First-principles data

Within LAK on r2SCAN geometries, Ga-doped SiGe (F-43m, 3.7×10²⁰ cm⁻³, 1.56% of Ge sites substituted) (ordered alloy, periodic array of neutral dopants, at the undoped r2SCAN lattice, no spin-orbit coupling) (remark: the same calculation in HSE06 missed its lab check) is found to have a calculated shift in band-gap energy when the undoped host is given as many holes, balanced by a uniform negative background charge of 0.007 eV, a hole optical effective mass (undoped host, same hole concentration, jellium background) of 0.314 mₑ and an unscreened plasma frequency ħω_p (undoped host, same hole density, compensating jellium) of 1.27 eV.